Compound & Symmetry & Case & Theory & Remark & Result \\
\hline
baddeleyite-type HfO$_{2}$ & - & N–Ti defect pair ($\mathrm{N_{i}}$–$\mathrm{Ti_{Hf}}$), charge +2, spin 1/2, about C1 symmetry, nucleus: Hf with 7 O at 2.06 to 2.28 Å and 1 N at 2.43 Å, 2.43 Å from the atom with the most spin & HSE06 & - & net spin on the atom (in its Voronoi cell) -0.007 electrons; net p spin on the atom (in its PAW sphere) -0.001 electrons; net d spin on the atom (in its PAW sphere) -0.006 electrons \\
Si & - & Na–Zn defect pair ($\mathrm{Na_{i}}$–$\mathrm{Zn_{Si}}$), charge 0, spin 1/2, about Cs symmetry, nucleus: Si with 4 Si at 2.35 to 2.36 Å, 3.75 Å from the atom with the most spin, mean of 2 alike & PBEsol on HSE06 geometries & probably depends on the cell's size & net spin on the atom (in its Voronoi cell) 0.029 electrons \\
HfO$_{4}$Zr & No. 7 & Ta–Al defect pair (TaHf–AlHf), polar orthorhombic phase, Hf and Zr in alternate (001) planes, charge -1, spin 1/2, about C1 symmetry, nucleus: Ta with 7 O at 1.97 to 2.34 Å, part of the defect and with the most spin & HSE06 & - & net spin on the atom (in its Voronoi cell) 0.695 electrons; net s spin on the atom (in its PAW sphere) 0.084 electrons; net p spin on the atom (in its PAW sphere) 0.001 electrons; net d spin on the atom (in its PAW sphere) 0.690 electrons; net f spin on the atom (in its PAW sphere) 0.001 electrons \\
rutile (O$_{2}$Ti) & - & Ag substituting for Ti (AgTi), charge -2, spin 1/2, about C2h symmetry, nucleus: Ti with 6 O at 1.87 to 2.05 Å, 3.49 Å from the atom with the most spin, mean of 2 alike & HSE06 & - & net spin on the atom (in its Voronoi cell) 0.011 electrons; net p spin on the atom (in its PAW sphere) 0.001 electrons; net d spin on the atom (in its PAW sphere) 0.011 electrons \\
zinc-blende GaAs & F-43m & B on Ga's site next to interstitial H, charge 0, spin 1/2, about C3v symmetry, nucleus: Ga with 4 As at 2.43 to 2.45 Å, 2.43 Å from the atom with the most spin, mean of 3 alike & DD-PBE0 on HSE06 geometries & - & net spin on the atom (in its Voronoi cell) 0.010 electrons \\
4H-CSi & No. 186 & O–Si defect pair ($\mathrm{O_{i}}$–$\mathrm{Si_{C}}$), 4H polytype, charge -1, spin 1/2, on the hexagonal site of C, about Cs symmetry, nucleus: Si with 4 C at 1.88 to 1.89 Å, 4.89 Å from the atom with the most spin & r²SCAN on HSE06 geometries & this charge is never the stable one & net spin on the atom (in its Voronoi cell) 0.018 electrons \\
monoclinic O$_{2}$Zr & No. 14 & vanadium substituting for Zr, charge -2, spin 3/2, about C1 symmetry, nucleus: Zr with 7 O at 2.03 to 2.28 Å, 3.14 Å from the atom with the most spin & r²SCAN on HSE06 geometries & - & net spin on the atom (in its Voronoi cell) 0.010 electrons \\
β-Ga$_{2}$O$_{3}$ & No. 12 & Li–Cl defect pair (LiGa–ClO), charge 0, spin 1/2, on the Ga site with 4 O at a mean 1.84 Å and the O site with 3 Ga at a mean 1.91 Å, about C1 symmetry, nucleus: Ga with 4 O at 1.83 to 1.86 Å, 3.22 Å from the atom with the most spin & HSE06 & - & net spin on the atom (in its Voronoi cell) -0.003 electrons; net s spin on the atom (in its PAW sphere) -0.001 electrons; net p spin on the atom (in its PAW sphere) -0.002 electrons; net d spin on the atom (in its PAW sphere) 0.001 electrons \\